Simulation summary

amorphous HfO2 with 6.7 F per nm², intact adsorbed H2S, coverage 0.84 per nm² by r²SCAN on r²SCAN+rVV10 geometries (remark: one small patch, and a learned potential made the glass; the surface is metastable, as it has a lower form) => shift of the vacuum level by the adsorbate (relative to the adsorbate-free surface) -0.46 eV